Computed values

optB88-vdW//rev-vdW-DF2 run on the reaction CCO* → CO* + C* on Mo(110) (remark: not checked against measurements) finished: ΔE_r (each adsorbed species calculated separately) = -0.30 eV
r2SCAN+rVV10//rev-vdW-DF2 run on reaction Ru(CH3)Cp(CO)2* + H* → RuCp(CO)2* + CH4* on Ru(0001) (remark: this method puts whole depositions too far uphill) finished: ΔE_r (each adsorbed species calculated separately) = -0.69 eV